{"compound": "I3 Ir1", "space_group": "Fddd", "method": "RPBE//rev-vdW-DF2", "remark": "not checked against measurements", "formation enthalpy (from solid Ir and I₂ gas) [eV/atom]": -0.11}